{"compound": "AlH(CH3)2 adsorbed on Al/Ni-terminated NiAl(110) precovered with 2.4 acac per nm²", "system": "1.64 nm² cell, acac: acetylacetonate", "method": "RPBE//rev-vdW-DF2", "remark": "the same calculation in rev-vdW-DF2 missed its lab check on clean surfaces; an adsorbed state may be short-lived", "adsorption energy (negative if bound) [eV]": -0.34}
{"compound": "the reaction Hf(NH3)F2* → Hf(NH2)(HF)F* on Hf/N-terminated HfN(100)", "method": "RPBE//rev-vdW-DF2", "remark": "the path's real top is probably higher; probably too high; only an estimate, as no saddle converged", "activation barrier from the adsorbed reactant [eV]": 2.54}
{"compound": "bare Cu2O(111) surface", "system": "O atom (in C13H17HfO; bonded to C and Hf) of reacted Hf(MeCp)2Me(OMe) (split into C13H17HfO (on O) and CH3 (on Cu)), coverage 0.81 per nm²", "method": "r²SCAN ΔSCF on r²SCAN+rVV10 geometries", "remark": "its lab check passed, but had no case like this; another termination may be more stable; the surface is metastable, as it has a lower form; includes a rearrangement of the slab; other products may be lower", "initial-state part of the O 1s shift (relative to the substrate's own line) [eV]": -0.59}
{"compound": "substitution of F⁻ for H2O in [GeF(H2O)2]⁺ to form [GeF2(H2O)] in aqueous solution", "method": "ωB97M-V/SMD//B3LYP-D4 with 12 explicit outer waters plus a DLPNO-CCSD(T) correction found without them", "remark": "the same calculation in ωB97M-V/SMD missed its lab check; the method's mean absolute error on like measurements is 2.3 log units", "log10 of the binding constant at 25 °C": 7.0}
{"compound": "clean (2×2)-reconstructed GaAs(111)B surface", "system": "reaction HCl(g) → Cl* + H* (dissociative adsorption) at two atoms of one trimer (bare As and bare As), 1.66 nm² cell", "method": "RPBE//r²SCAN+rVV10", "remark": "not checked against measurements", "adsorption energy before reaction (negative if bound) [eV]": -0.07, "reaction energy (from the separated reactants to the product) [eV]": 1.21, "reaction energy (from the separated reactants to the product, at the best site found) [eV]": 1.22}
{"compound": "amorphous In-Ga-O with In:Ga = 1:2", "system": "In atom (neighbours O at 2.10, 2.19, 2.20, 2.26 and 2.30 Å; H at 1.80 Å; nearest metal Ga at 3.03 Å; 1.8 Å from the defect) at an O vacancy with one H 2.3 Å away (charge -1; as H on metal; the missing O was bonded to 1 In and 3 Ga; the metals nearest to the vacant site are Ga at 1.6 Å, Ga at 1.7 Å, Ga at 2.3 Å, In at 2.7 Å and Ga at 3.3 Å)", "method": "r2SCAN meta-GGA", "remark": "such values missed their lab check, which had only other elements; a learned potential made the glass; metals trap two of the electrons, and in HSE06 such forms are almost never as stable as charge +1", "quadrupole coupling C_Q of ¹¹⁵In [MHz]": -250, "field-gradient asymmetry η": 0.75}
{"compound": "diamond cubic Si", "system": "interstitial copper (Cu_i), charge 0, spin 1/2, about Td symmetry, nucleus: Si with 4 Si at 2.36 Å, 7.09 Å from the atom with the most spin, mean of 12 alike", "method": "HSE06 hybrid DFT", "remark": "probably depends on the cell's size; the isotropic part lacks core polarization", "isotropic ²⁹Si hyperfine coupling a [MHz]": -2.16, "axial ²⁹Si hyperfine coupling b (A∥ = a + 2b) [MHz]": -0.21}
{"compound": "Co/Si-terminated CoSi(100) with one Co atom 0.1 Å below the surface replaced by Zr", "method": "rev-vdW-DF2", "height of Zr above the clean surface's top atoms [Å]": 0.70, "displacement of Zr from the lattice site [Å]": 0.76, "distance from Zr to the nearest Si [Å]": 2.60, "distance from Zr to the nearest Co [Å]": 2.92, "Bader charge of Zr [e]": 1.20, "largest displacement of a host atom [Å]": 0.23}